Computed values

La6Sb3P2Se [C2/m] / r²SCAN+rVV10 / elastic tensor component C11 150 GPa / elastic tensor component C12 24.4 GPa / elastic tensor component C13 26.1 GPa / elastic tensor component C22 115 GPa / elastic tensor component C23 60.9 GPa / elastic tensor component C33 112 GPa
tetragonal MgSe₂Zn [I4̄2d] / r²SCAN+rVV10 / ratio of bulk to shear moduli (K/G) 2.67 / longitudinal sound velocity 4.55 km/s / shear sound velocity 2.27 km/s / average sound velocity 2.55 km/s / Debye temperature 262 K / amorphous limit of the lattice thermal conductivity 0.60 W/m·K